Calculated properties

At the PET-MAD-S 1.6 (machine-learned potential) level, rhombohedral B13C2 shows a C44 of 82.31 GPa, a Poisson's ratio (Voigt–Reuss–Hill average) of 0.238, a longitudinal wave velocity of the polycrystalline aggregate of 11.68 km s⁻¹, a transverse wave speed c_T in a polycrystalline solid of 6.846 km s⁻¹ and an elastic Debye temperature θ_D of 1158 K.